Calculated properties

Formula & Symmetry & Case & Theory & Remark & Result \\
\hline
Hf4AgGa & I422 & - & GGA-PBEsol & - & B$_{0}$ 126 GPa \\
AgMgCl$_{3}$ & P-31m & - & GGA-PBEsol & - & formation energy from the elements -1.32 eV atom⁻¹ \\
AlLiS$_{2}$ & P-3m1 & - & r2SCAN meta-GGA & - & effective mass of electrons 0.44 m_0 \\
half-Heusler ScPtSb & F-43m & - & GGA-PBEsol & - & longitudinal wave velocity of the polycrystalline aggregate 4.625 km/s; polycrystalline shear wave velocity 2.486 km/s; elastic-constant Debye temperature T$_{D}$ 299.7 K \\
beta-Al$_{3}$Y & - & - & GGA-PBEsol & - & phonon-limited basal-plane resistivity at 300 K 17.39 micro-ohm cm; c-axis resistivity due to electron-phonon scattering at 300 K 16.74 micro-ohm cm; EPC constant λ 0.272; mean free path of electrons at 300 K 11.97 nm \\
Al$_{5}$Pt & P-3m1 & - & HSE12s & - & density of states within about 0.2 eV of the Fermi energy 0.285 states/eV per atom \\
HgCd3S2Se2 & R3m & - & HSE06 hybrid DFT & - & formation energy from the elements -0.65 eV atom⁻¹ \\
TiZrRa$_{2}$O$_{6}$ & Fm-3m & - & r2SCAN+D3(BJ) & doubtful & effective mass of electrons 0.71 m_0 \\
Cd4Zn2Se3STe2 & C2 & - & HSE06 hybrid DFT & - & average nearest-neighbor distance around S (CN = 4) 2.495 angstrom; average nearest-neighbor distance around Se (CN = 4) 2.591 angstrom \\
VSiW & I4mm & - & r2SCAN+rVV10 & - & atomic volume 13.7 Å³ per atom \\
Ta$_{5}$Si & R-3m & - & HSE06 hybrid DFT & - & density of states within about 0.2 eV of the Fermi energy 0.424 states/eV per atom \\
AgCaSr$_{2}$ & P4mm & - & GGA-PBEsol & - & min. optical phonon freq. at Γ (imag. as negative) 53.84 cm-1; phonon-limited basal-plane resistivity at 300 K 22.65 micro-ohm cm; c-axis resistivity due to electron-phonon scattering at 300 K 19.10 micro-ohm cm; EPC constant λ 0.200; mean free path of electrons at 300 K 11.39 nm \\
LaPbS$_{2}$F & P4/nmm & cell parameters taken from BaLaS$_{2}$F & r2SCAN meta-GGA & - & calculated smallest direct gap 1.112 eV \\
LaHg3Al & I4mm & +0.5% biaxial strain in the (001) plane & r2SCAN meta-GGA & - & density of states within about 0.2 eV of the Fermi energy 0.399 states/eV per atom; energy difference ΔE with respect to the unstrained lattice 0.370 meV atom⁻¹; average of the two in-plane principal stresses (tension taken as positive) 0.456 GPa \\
ZnPt$_{2}$Rh & Cmmm & (001) biaxial strain, ε = -4.5% & rev-vdW-DF2 & - & atomic volume 14.1 Å³ per atom \\
Ga$_{2}$AlPd$_{2}$Y & P-3m1 & - & PET-OMat-S (machine-learned potential) & - & formation energy from the elements -0.75 eV atom⁻¹ \\
Al$_{5}$CuRh$_{4}$ & P-6m2 & - & r2SCAN+SOC & - & atomic volume 13.9 Å³ per atom \\
ordered PdIn$_{0.5}$Ga$_{0.5}$ & P4/mmm & - & r2SCAN meta-GGA & - & atomic volume 16.0 Å³ per atom \\
LaScGa2 & Cmmm & - & vdW-DF2 & - & atomic volume 24.4 Å³ per atom \\
ordered W$_{0.5}$Mo$_{0.5}$Si & P2$_{1}$/m & - & optPBE-vdW & - & density of states within about 0.2 eV of the Fermi energy 0.151 states/eV per atom \\
In$_{3}$PSb$_{2}$ & P3m1 & - & r2SCAN+SOC & - & density of states within about 0.2 eV of the Fermi energy 0.030 states/eV per atom \\
ZnCN$_{2}$ & R-3m & - & DFT-LDA & - & formation energy from the elements -0.32 eV atom⁻¹ \\
fergusonite TaLuO$_{4}$ & C2/c & - & DD-RSH-CAM & - & calculated VBM–CBM gap 7.08 eV \\
Zn$_{2}$Mg$_{2}$S$_{3}$Se & P3m1 & uniaxial ε_[11-20] = +2%, ε$_{⊥}$ = 0 & SOGGA & - & direction-averaged optical dielectric constant 5.342; directionally averaged long-wavelength refractive index 2.311 \\